Computed values

F on O's site in amorphous In-Ga-Zn oxide (In:Ga:Zn = 1:3:2), at an O site originally bonded to Ga at 1.89 Å, Zn at 1.99 Å, Zn at 1.99 Å, Zn at 2.00 Å, Fermi level at the conduction band minimum, against ½F2 and ½O2 | DFT-HSE06 (remark: a learned potential made the glass; not checked against measurements; one site in one model; the ion has left its site, so it's more like an interstitial near a neutral vacancy; includes a lasting rearrangement of the glass) | formation energy (charge -1): 0.75 eV
Cl in place of one Cu atom 3.7 Å below the Cu(110) surface | r2SCAN+rVV10 on rescaled rev-vdW-DF2 geometries (remark: the same calculation in rev-vdW-DF2 missed its lab check on pure metals) | substitution energy (Cl taken from gaseous HCl minus ½ H2, Cu returned to solid Cu): 2.43 eV
one Ag atom on free-standing monolayer 1H-MoS2 with Re in place of one Mo | rev-vdW-DF2 on r2SCAN+rVV10 geometries (remark: not checked against measurements) | barrier to pass through the sheet from where it lands: 5.43 eV
antiparallel bilayer of GaSe-type AlTe on InSe midway between AbbA BaaB and AbbA CbbC stacking, site letters run upward, cations lowercase and anions uppercase, layers constrained to equal in-plane lattice constants | HSE06-D3(BJ) on r2SCAN+rVV10 geometries (remark: not checked against measurements; sensitive to the layer spacing, which this method didn't relax) | energy relative to AbbA BaaB stacking: 23.08 meV per unit cell